Task: estimate the r2SCAN result for the Ca-Sn compound CaSn4 (No. 74).
Answer: lightness (L*) 90, CIE 1976 a* coordinate 0.00, CIELAB b* 1 and C* 1

Task: estimate the r2SCAN result for Sc6CoIn2 (P-62m).
Answer: E_form -0.37 eV per atom

Q: What does r2SCAN give for La2Pd4GaSn (P-3m1)?
A: The lightness (L*) is 66, the CIE 1976 a* coordinate is 9, the CIELAB b* is -1 and the C* is 9.

Q: What does r2SCAN+rVV10 shifted to the HSE06 gap give for C2H6Zn (No. 14)?
A: The RI (λ = 589 nm, ⊥ ab plane) is 1.67, the index of refraction for a-polarized light (589 nm) is 1.76 and the refractive index along the b axis at 589 nm is 1.77.

Task: estimate the r2SCAN result for the Ca-In compound Ca3In (No. 194) (remark: metallic, and in good metals electrons carry most of the heat).
Answer: ratio of bulk to shear moduli (K/G) 1.66, longitudinal sound velocity v_L 4.17 km s⁻¹, transverse acoustic velocity 2.41 km s⁻¹, Debye velocity 2.67 km s⁻¹, Debye temperature θ_D 245 K and glass limit of κ_lat 0.48 W/mK

Q: What does r2SCAN give for strontium zinc silicide (Sr3Zn3Si) (No. 12)?
A: The spectral width of the indefinite-permittivity range is 0.00 eV and the absorptive part ε_2 of the interband dielectric function averaged from 800 to 2500 nm is 25.

Task: estimate the r2SCAN+U shifted to the HSE06 gap result for calcium terbium molybdenum oxide (CaTbMo2O8) (No. 82).
Answer: ordinary-ray index of refraction at a wavelength of 589 nm 2.16 and index of refraction along c at a wavelength of 589 nm 1.99

Q: What does r2SCAN give for vanadium chromium carbide (V2Cr2C3) (No. 12)?
A: The average Bader volume of V is 8.6 Å3, the average Bader volume of Cr is 10.3 Å3 and the average Bader volume of C is 10.3 Å3.

Task: estimate the r2SCAN shifted to the HSE06 gap result for sodium lithium silver sulfide (NaLi2AgS2) (No. 72).
Answer: index of refraction for a-polarized light (589 nm) 2.18, refractive index along the b axis at 589 nm 2.23 and index of refraction along c at a wavelength of 589 nm 2.18

Q: What does r2SCAN+U give for tantalum vanadium molybdenum oxide (TaVMoO6) (No. 163)?
A: The principal EFG component V_zz at the Ta site is 9.90 ×10²¹ V/m², the asymmetry parameter of the electric field gradient at Ta is 0.00, the size of the Ta NMR quadrupolar coupling C_Q is 759 MHz, the highest pure quadrupole resonance frequency of tantalum is 163 MHz, the principal EFG component V_zz at the V site is 7.71 ×10²¹ V/m² and the asymmetry parameter of the electric field gradient at V is 0.00.

Q: What does r2SCAN give for palladium copper phosphide (Pd5CuP) (No. 123)?
A: The resistivity × MFP, worst axis is 12.2 ×10⁻¹⁶ Ω m².

Task: estimate the r2SCAN+rVV10 result for La4As2PSe (P2/m).
Answer: ε_1 at 633 nm 9.4 and imaginary part of the dielectric function at 633 nm 5.6

Task: estimate the r2SCAN result for Sc6Ge2SiSe3 (No. 12).
Answer: PDOS(E_F) of scandium 3d orbitals per eV per atom of Sc 0.20, PDOS(E_F) of germanium 4s orbitals per eV per atom of Ge 0.001, PDOS(E_F) of germanium 4p orbitals per eV per atom of Ge 0.15, PDOS(E_F) of silicon 3p orbitals per eV per atom of Si 0.15 and PDOS(E_F) of selenium 4p orbitals per eV per atom of Se 0.044

Task: estimate the r2SCAN+U result for scandium rhodium plutonium oxide (Sc2RhPuO8) (No. 65).
Answer: electron occupation of the 3d subshell per scandium atom 1.1, centroid of the occupied Sc 3d PDOS (E_VBM = 0) -3.64 eV, electron occupation of the 4d subshell per rhodium atom 6.9, centroid of the occupied Rh 4d PDOS (E_VBM = 0) -3.56 eV, electron occupation of the 6d subshell per plutonium atom 1.5 and centroid of the occupied Pu 6d PDOS (E_VBM = 0) -4.60 eV

Q: What does r2SCAN give for Ca3Zn3Si (C2/m)?
A: The electron occupation of the 3d subshell per zinc atom is 10, the barycentre of the filled part of the Zn 3d band referenced to the Fermi energy is -7.41 eV, the electron occupation of the 3p subshell per silicon atom is 4.2 and the barycentre of the filled part of the Si 3p band referenced to the Fermi energy is -2.45 eV.

Task: estimate the r2SCAN result for indium niobate (No. 65).
Answer: mean Bader charge on indium atoms 2.04 e, mean Bader charge on niobium atoms 2.90 e and mean Bader charge on oxygen atoms -1.24 e

Q: What does r2SCAN+rVV10 give for Cs2Li2SiSe4 (No. 2)?
A: The principal EFG component V_zz at the Si site is -1.75 ×10²¹ V/m² and the asymmetry parameter of the electric field gradient at Si is 0.52.

Q: What does r2SCAN with spin–orbit coupling give for NaLiZn2H6 (C2/c)?
A: The energy separation of the spin-split valence bands is 0.00 meV, the linear-in-k valence-band spin-splitting parameter is 0.00 eV Å, the magnitude of the conduction-band spin splitting is 0.00 meV and the conduction band spin splitting parameter α_c is 0.00 eV Å.

Q: What does r2SCAN+rVV10 give for barium ytterbium selenide (BaYb2Se4) (No. 62)?
A: The principal EFG component V_zz at the Ba site is 2.65 ×10²¹ V/m², the asymmetry parameter of the electric field gradient at Ba is 0.78, the size of the Ba NMR quadrupolar coupling C_Q is 15.1 MHz and the highest pure quadrupole resonance frequency of barium is 8.28 MHz.

Q: What does r2SCAN+rVV10 give for rubidium thallium palladium bromide (RbTlPdBr4) (No. 47)?
A: The electron DOS effective mass is 1.2 m0, the effective conduction band density of states (300 K) is 3.2e+19 cm^-3, the CB1–CB2 separation is 3.31 eV, the effective hole mass is 2.2 m0, the valence band DOS mass is 3.9 m0 and the valence-band effective DOS at 300 K is 2e+20 cm^-3.

Task: estimate the r2SCAN result for ScRu4Sn6 (I-42m).
Answer: electron occupation of the 3d subshell per scandium atom 1.6, barycentre of the filled part of the Sc 3d band referenced to the Fermi energy -1.46 eV, electron occupation of the 4d subshell per ruthenium atom 7.6, barycentre of the filled part of the Ru 4d band referenced to the Fermi energy -1.90 eV, electron occupation of the 5s subshell per tin atom 1.4 and barycentre of the filled part of the Sn 5s band referenced to the Fermi energy -7.20 eV

Task: estimate the r2SCAN result for the V-Rh-Al compound VRh3Al2 (No. 123).
Answer: K_0 215 GPa

Q: What does r2SCAN give for Pd3AuZn8 (C2/m)?
A: The ω_p is 7.01 eV, the RMS Fermi velocity is 9.59 ×10⁵ m/s, the bulk resistivity × electron mean free path is 11.0 ×10⁻¹⁶ Ω m², the plasma frequency along the direction where it is lowest is 5.57 eV, the maximum plasma frequency is 7.74 eV and the ρλ along the most favorable axis is 9.71 ×10⁻¹⁶ Ω m².

Q: What does r2SCAN give for lithium copper germanide (LiCu2Ge) (No. 225)?
A: The electronic density of states at the Fermi level N(E_F) is 0.23 per eV per atom.